Simulation summary

1. Be$_{2}$GeSiAs$_{2}$P$_{2}$ (#1): vdW-DF-cx (remark: doubtful: it includes the strain energy of another functional's geometry) mixing enthalpy with respect to I$\bar{4}$ Be$_{2}$GeSiP$_{4}$ and I$\bar{4}$ Be$_{2}$GeSiAs$_{4}$ 3.430 meV atom⁻¹